Simulation summary

Within HSE06, W on La's site in hexagonal La2O3 (P-3m1) (with the pure elements as reservoirs) (remark: a hybrid suits this metal reservoir poorly; not checked against measurements) is found to have a formation energy in the -2 charge state with the Fermi level at the valence band maximum of 15.71 eV and a formation energy in the -3 charge state with the Fermi level at the valence band maximum of 20.34 eV.
Within r2SCAN+rVV10 with HSE06 band edges, Co on the Sn site (CoSn) in α-tin monoxide (at the chemical-potential limit giving the lowest formation energy, Δμ(Co) = 0 eV, Δμ(Sn) = 0 eV (elemental references)) (remark: an unsure finite-size correction; not checked against measurements) is found to have a formation energy in the 0 charge state with the Fermi level at the valence band maximum of 1.30 eV, a formation energy in the -1 charge state with the Fermi level at the valence band maximum of 2.09 eV and a formation energy for EF in the middle of the band gap of 1.30 eV.
An interstitial As atom (As(i)) in rutile magnesium fluoride (No. 136) (under the most favourable growth conditions for the dopant, Δμ_As = 0 eV relative to the elemental phase) was studied in r2SCAN with HSE06 band edges (remark: a lower state may be missing; not checked against measurements), where its formation energy in the +1 charge state with the Fermi level at the valence band maximum equals 1.38 eV, its formation energy in the 0 charge state with the Fermi level at the valence band maximum equals 7.66 eV, its formation energy in the -1 charge state with the Fermi level at the valence band maximum equals 14.53 eV, its formation energy in the -2 charge state with the Fermi level at the valence band maximum equals 22.37 eV and its formation energy for EF in the middle of the band gap equals 6.11 eV.
Within r2SCAN with HSE06 band edges, W on the Pb site (WPb) in ordered PbZr0.5Ti0.5O3 (No. 160) (Wyckoff 3a site with 9 O neighbours, mean distance 2.77 Å, under the most favourable growth conditions, Δμ_W = -2.56 eV and Δμ_Pb = 0 eV relative to the elemental phases) (remark: not checked against measurements) is found to have a formation energy in the +4 charge state with the Fermi level at the valence band maximum of -5.38 eV, a formation energy in the +3 charge state with the Fermi level at the valence band maximum of -3.01 eV, a formation energy in the +2 charge state with the Fermi level at the valence band maximum of -0.49 eV, a formation energy in the +1 charge state with the Fermi level at the valence band maximum of 2.48 eV, a formation energy in the 0 charge state with the Fermi level at the valence band maximum of 5.24 eV and a formation energy in the -1 charge state with the Fermi level at the valence band maximum of 8.46 eV.
H on the N site (HN) in wurtzite indium nitride (No. 186) (growth conditions Δμ_H = -0.71 eV and Δμ_N = -0.2 eV, measured from the elemental solids or gases) was studied in r2SCAN with HSE06 band edges (remark: an unsure finite-size correction; not checked against measurements), where its formation energy in the +2 charge state with the Fermi level at the valence band maximum equals -0.26 eV and its formation energy for EF in the middle of the band gap equals 0.42 eV.
Within r2SCAN with HSE06 band edges, an interstitial N atom (N(i)) in β-molybdenum disilicide (under the most favourable growth conditions for the dopant, Δμ_N = -1.87 eV relative to the elemental phase) (remark: an unsure finite-size correction; a lower state may be missing; not checked against measurements) is found to have a formation energy in the -1 charge state with the Fermi level at the valence band maximum of 4.95 eV and a formation energy for EF in the middle of the band gap of 4.68 eV.
Within r2SCAN with HSE06 band edges, Zr on Si's site in beta-Si3N4 (P63/m) (in the growth that favours it most, with chemical potentials relative to the elements of -2.88 eV for Zr and -1.6 eV for Si) (remark: not checked against measurements) is found to have a formation energy in the 0 charge state with the Fermi level at the valence band maximum of 2.09 eV, a formation energy in the -1 charge state with the Fermi level at the valence band maximum of 6.64 eV, a formation energy in the -2 charge state with the Fermi level at the valence band maximum of 11.84 eV and a formation energy for EF in the middle of the band gap of 2.09 eV.
Within r2SCAN+rVV10 with HSE06 band edges, S on the P site (SP) in zinc-blende indium phosphide (No. 216) (at the chemical-potential limit giving the lowest formation energy, Δμ(S) = -1.41 eV, Δμ(P) = -0.71 eV (elemental references)) (remark: not checked against measurements) is found to have a formation energy in the +1 charge state with the Fermi level at the valence band maximum of -0.77 eV and a formation energy for EF in the middle of the band gap of -0.06 eV.
Within r2SCAN with HSE06 band edges + a polaron self-interaction correction, Ge on the Zr site (GeZr) in ordered Hf0.5Zr0.5O2 (No. 4) (ordered phase of the alloy, optimal growth conditions for incorporation, chemical potentials of -3.38 eV (Ge) and -9.04 eV (Zr) relative to their elemental references) (remark: not checked against measurements) is found to have a formation energy in the +1 charge state with the Fermi level at the valence band maximum of 0.46 eV.
A La substitutional (LaSi) in diamond cubic silicon (No. 227) (Δμi = 0 for all elements, relative to the elemental phases) was studied in HSE06 (remark: a hybrid suits this metal reservoir poorly; not checked against measurements), where its formation energy in the -1 charge state with the Fermi level at the valence band maximum equals 3.36 eV.
Al on the Si site (AlSi) in hafnium silicate (No. 141) (at the chemical-potential limit giving the lowest formation energy, Δμ(Al) = -6.62 eV, Δμ(Si) = -7.1 eV (elemental references)) was studied in r2SCAN with HSE06 band edges + a polaron self-interaction correction (remark: not checked against measurements), where its formation energy in the 0 charge state with the Fermi level at the valence band maximum equals 2.27 eV.
Within r2SCAN+rVV10 with HSE06 band edges + a polaron self-interaction correction, Sb on the Se site (SbSe) in wurtzite cadmium selenide (No. 186) (at the chemical-potential limit giving the lowest formation energy, Δμ(Sb) = 0 eV, Δμ(Se) = -1.29 eV (elemental references)) (remark: not checked against measurements) is found to have a formation energy in the 0 charge state with the Fermi level at the valence band maximum of 1.20 eV and a formation energy for EF in the middle of the band gap of 1.20 eV.
Ti on the Al site (TiAl) in cubic aluminum phosphide (at the chemical-potential limit giving the lowest formation energy, Δμ(Ti) = -1.31 eV, Δμ(Al) = -0.16 eV (elemental references)) was studied in r2SCAN with HSE06 band edges (remark: the defect may not keep this charge in a larger cell; not checked against measurements), where its formation energy in the -2 charge state with the Fermi level at the valence band maximum equals 7.45 eV.
Vanadium on the Ge site in zinc-blende Ge0.5Si0.5 (No. 216) (at the chemical-potential limit giving the lowest formation energy, Δμ(V) = -1.39 eV, Δμ(Ge) = 0 eV (elemental references)) was studied in r2SCAN with HSE06 band edges (remark: the defect may not keep this charge in a larger cell; not checked against measurements), where its formation energy in the +1 charge state with the Fermi level at the valence band maximum equals 3.94 eV.
Within r2SCAN+rVV10 with HSE06 band edges, Gd on the W site (GdW) in 2H-tungsten disulfide (No. 194) (at the chemical-potential limit giving the lowest formation energy, Δμ(Gd) = -6.14 eV, Δμ(W) = -2.74 eV (elemental references)) (remark: the defect may not keep this charge in a larger cell; the guest's 4f shell is frozen; not checked against measurements) is found to have a formation energy in the +1 charge state with the Fermi level at the valence band maximum of 4.69 eV.
Within HSE06, Hf on the W site (HfW) in 2H-tungsten diselenide (No. 194) (Δμi = 0 for all elements, relative to the elemental phases) (remark: a lower state may be missing; a hybrid suits this metal reservoir poorly; not checked against measurements) is found to have a formation energy in the 0 charge state with the Fermi level at the valence band maximum of -0.92 eV.
Interstitial Mo in zinc-blende BP (F-43m) (in the growth that favours it most, with chemical potentials relative to the elements of -0.75 eV for Mo) was studied in r2SCAN with HSE06 band edges (remark: a lower state may be missing; not checked against measurements), where its formation energy in the +1 charge state with the Fermi level at the valence band maximum equals 6.09 eV, its formation energy in the 0 charge state with the Fermi level at the valence band maximum equals 6.85 eV, its formation energy in the -1 charge state with the Fermi level at the valence band maximum equals 8.88 eV, its formation energy in the -2 charge state with the Fermi level at the valence band maximum equals 11.76 eV and its formation energy for EF in the middle of the band gap equals 6.85 eV.
An interstitial Mg atom (Mg(i)) in cubic indium arsenide (No. 216) (under the most favourable growth conditions for the dopant, Δμ_Mg = -0.82 eV relative to the elemental phase) was studied in r2SCAN+rVV10 with HSE06 band edges + a hydrogenic model with r2SCAN's band mass (remark: a lower state may be missing; not checked against measurements), where its formation energy in the +1 charge state with the Fermi level at the valence band maximum equals 0.30 eV and its formation energy in the 0 charge state with the Fermi level at the valence band maximum equals 0.73 eV.
Interstitial N in tetragonal BaTiO3 (P4mm) (in the growth that favours it most, with chemical potentials relative to the elements of -1.03 eV for N) was studied in r2SCAN with HSE06 band edges (remark: the perfect host is probably unstable at 0 K; a lower state may be missing; not checked against measurements), where its formation energy in the +3 charge state with the Fermi level at the valence band maximum equals 0.82 eV, its formation energy in the +2 charge state with the Fermi level at the valence band maximum equals 2.04 eV, its formation energy in the +1 charge state with the Fermi level at the valence band maximum equals 3.87 eV, its formation energy in the 0 charge state with the Fermi level at the valence band maximum equals 5.53 eV, its formation energy in the -1 charge state with the Fermi level at the valence band maximum equals 7.87 eV and its formation energy for EF in the middle of the band gap equals 5.34 eV.
Within r2SCAN with HSE06 band edges, P on the Be site (PBe) in wurtzite beryllium oxide (No. 186) (at the chemical-potential limit giving the lowest formation energy, Δμ(P) = 0 eV, Δμ(Be) = -2.5 eV (elemental references)) (remark: an unsure finite-size correction; not checked against measurements) is found to have a formation energy in the +3 charge state with the Fermi level at the valence band maximum of -7.08 eV, a formation energy in the +2 charge state with the Fermi level at the valence band maximum of -2.25 eV and a formation energy in the -3 charge state with the Fermi level at the valence band maximum of 27.98 eV.
An interstitial B atom (B(i)) in cubic yttrium oxide (No. 206) (under the most favourable growth conditions for the dopant, Δμ_B = -0.16 eV relative to the elemental phase) was studied in r2SCAN with HSE06 band edges (remark: a lower state may be missing; not checked against measurements), where its formation energy in the +3 charge state with the Fermi level at the valence band maximum equals -8.47 eV, its formation energy in the +1 charge state with the Fermi level at the valence band maximum equals -0.75 eV, its formation energy in the 0 charge state with the Fermi level at the valence band maximum equals 3.76 eV and its formation energy in the -1 charge state with the Fermi level at the valence band maximum equals 8.68 eV.
Within r2SCAN with HSE06 band edges, an interstitial Ru atom (Ru(i)) in zinc-blende cadmium sulfide (under the most favourable growth conditions for the dopant, Δμ_Ru = 0 eV relative to the elemental phase) (remark: a lower state may be missing; not checked against measurements) is found to have a formation energy in the +2 charge state with the Fermi level at the valence band maximum of 0.92 eV, a formation energy in the +1 charge state with the Fermi level at the valence band maximum of 1.91 eV, a formation energy in the 0 charge state with the Fermi level at the valence band maximum of 3.79 eV and a formation energy for EF in the middle of the band gap of 2.96 eV.
Within r2SCAN with HSE06 band edges, a Te substitutional (TeC) in diamond (carbon) (at the chemical-potential limit giving the lowest formation energy, Δμ(Te) = 0 eV, Δμ(C) = 0.12 eV (elemental references)) (remark: not converged with the cell's size; an unsure finite-size correction; not checked against measurements) is found to have a formation energy in the +2 charge state with the Fermi level at the valence band maximum of 13.48 eV and a formation energy for EF in the middle of the band gap of 18.78 eV.
Within r2SCAN with HSE06 band edges, Zn on C's site in 3C-SiC (F-43m) (in the growth that favours it most, with chemical potentials relative to the elements of 0 eV for Zn and -0.59 eV for C) (remark: not converged with the cell's size; an unsure finite-size correction; not checked against measurements) is found to have a formation energy in the +4 charge state with the Fermi level at the valence band maximum of 2.86 eV and a formation energy in the +3 charge state with the Fermi level at the valence band maximum of 3.27 eV.